Ga5AlN6 in Cm, neutral vacancy on the Ga sublattice (site 4 of 5), 36-atom cell, from the pure elements by MACE-MPA-0 (machine-learned potential) => defect formation energy 6.19 eV
BaAg5 in P6/mmm, neutral vacancy on the Ag sublattice (8-fold site), 36-atom cell, Ag-rich by SevenNet-l3i5 (machine-learned potential) => defect formation energy 0.53 eV
ordered Ge0.75Si0.25 in P-6m2, neutral H at an interstitial site, 32-atom cell, Si-rich by r2SCAN => defect formation energy 1.67 eV
TaMo7N8 in P3m1, neutral vacancy on the N sublattice (site 4 of 4), 32-atom cell, from the pure elements by PET-MAD-S 1.6 (machine-learned potential) => defect formation energy 2.19 eV
ordered Hf0.5Ti0.5N in P-6m2, neutral N self-interstitial, 36-atom cell, from the pure elements by PBEsol => defect formation energy 3.32 eV
ZrTiSe2Te2, neutral Te vacancy (next to 2 Ti and 1 Zr) in a sheet, 36-atom cell, from the pure elements by LDA (remark: doubtful: it includes the strain energy of another functional's geometry) => defect formation energy 1.63 eV
rocksalt lead(II) telluride in Fm-3m, neutral Pb self-interstitial, 32-atom cell, Te-rich by PBE (remark: doubtful: it includes the strain energy of another functional's geometry) => defect formation energy 3.84 eV
elemental silver (Ag), neutral N at an interstitial site, 27-atom cell, from the pure elements by PBE+D4 (remark: doubtful: it includes the strain energy of another functional's geometry) => defect formation energy 2.86 eV
ordered GaTe0.25Se0.5S0.25 in P3m1, neutral Ga self-interstitial, 32-atom cell, from the pure elements by PET-OMat-S (machine-learned potential) (remark: doubtful: it includes the strain energy of another functional's geometry) => defect formation energy 1.23 eV
In2GaAl2N5 in R3m, neutral Al-on-In antisite (site 1 of 2), 30-atom cell, from the pure elements by AM05 => defect formation energy -3.26 eV
ordered CdS0.75Se0.25 in Pmm2, neutral vacancy on the Se sublattice, 32-atom cell, from the pure elements by PBE => defect formation energy 2.61 eV
HfPdSi in Pnma, neutral vacancy on the Pd sublattice, 24-atom cell, from the pure elements by PET-MAD-S 1.6 (machine-learned potential) => defect formation energy 2.74 eV
Zn3S2Se in P3m1, neutral vacancy on the Se sublattice (site 2 of 2), 36-atom cell, from the pure elements by PBEsol+D3 (remark: doubtful: it includes the strain energy of another functional's geometry) => defect formation energy 3.81 eV
ordered Sc0.25In0.25Al0.5N in I-4, neutral vacancy on the Sc sublattice, 32-atom cell, from the pure elements by LDA (remark: doubtful: it includes the strain energy of another functional's geometry) => defect formation energy 9.39 eV
hexagonal LaCl3 in P63/m, neutral O interstitial, 24-atom cell, La-rich by r2SCAN => defect formation energy 0.84 eV
Ti2CN in R-3m, neutral vacancy on the Ti sublattice (next to 6 C), 32-atom cell, from the pure elements by PET-OMat-S (machine-learned potential) => defect formation energy 7.29 eV
GeSi2N4 in Pm, neutral Ge self-interstitial, 42-atom cell, from the pure elements by PBE+D3(BJ) (remark: doubtful: it includes the strain energy of another functional's geometry) => defect formation energy 4.92 eV
Pb3SeTe2 in P-3m1, neutral Pb vacancy (next to 3 Se and 3 Te), 24-atom cell, from the pure elements by LDA => defect formation energy 1.85 eV
ordered Hf0.5Zr0.5C in Pmmn, neutral vacancy on the Zr sublattice, 32-atom cell, from the pure elements by LDA => defect formation energy 9.57 eV
CaCdBi4O12 in Pm, neutral O vacancy (site 2 of 8), 36-atom cell, from the pure elements by WC (remark: doubtful: it includes the strain energy of another functional's geometry) => defect formation energy 0.73 eV
PbFCl in Pmmn, neutral F self-interstitial, under -2% of biaxial strain in the (100) plane, 24-atom cell, from the pure elements by SevenNet-0 (machine-learned potential) => defect formation energy -0.64 eV
HfSn3O8 in C222, neutral vacancy on the Sn sublattice (site 2 of 2), 36-atom cell, from the pure elements by r2SCAN => defect formation energy 12.58 eV
GaAl5As6 in Pmm2, neutral vacancy on the As sublattice (site 1 of 4), 24-atom cell, from the pure elements by rSCAN (remark: doubtful: it includes the strain energy of another functional's geometry) => defect formation energy 4.49 eV
Fe3Co2Ni in P4/mmm, neutral Co-on-Ni antisite, 24-atom cell, from the pure elements by MACE-MPA-0 (machine-learned potential) => defect formation energy -0.29 eV
InGaAlSb3 in P1, neutral vacancy on the In sublattice (site 2 of 2), 24-atom cell, from the pure elements by SCAN (remark: doubtful: it includes the strain energy of another functional's geometry) => defect formation energy 2.50 eV
TiMoS2Se2 in P3m1, neutral Mo vacancy, 24-atom cell, from the pure elements by PET-MAD-S 1.6 (machine-learned potential) (remark: doubtful: it includes the strain energy of another functional's geometry) => defect formation energy 5.20 eV
ordered Sn0.5Ge0.5Se2 in P-3m1, neutral Ge-on-Sn antisite, 36-atom cell, from the pure elements by PET-MAD-S 1.6 (machine-learned potential) (remark: doubtful: it includes the strain energy of another functional's geometry) => defect formation energy 0.76 eV
ordered Ta0.5Nb0.5C in R-3m, neutral Ta-on-Nb antisite, 28-atom cell, from the pure elements by PET-MAD-S 1.6 (machine-learned potential) => defect formation energy -0.08 eV
ordered Mg0.5Cd0.5F2 in P4/mmm, neutral vacancy on the Mg sublattice, 24-atom cell, from the pure elements by PBEsol => defect formation energy 11.21 eV
TaNbW2Se8 in Pmm2, neutral O interstitial, 24-atom cell, from the pure elements by PBE (remark: doubtful: it includes the strain energy of another functional's geometry) => defect formation energy -0.84 eV
TaMoS3Se in P3m1, neutral S vacancy (site 3 of 3), 24-atom cell, from the pure elements by r²SCAN+rVV10 (remark: doubtful: it includes the strain energy of another functional's geometry) => defect formation energy 3.03 eV
TaWSe4 in P-6m2, neutral Se-on-W antisite, 24-atom cell, from the pure elements by PET-MAD-S 1.6 (machine-learned potential) (remark: doubtful: it includes the strain energy of another functional's geometry) => defect formation energy 4.39 eV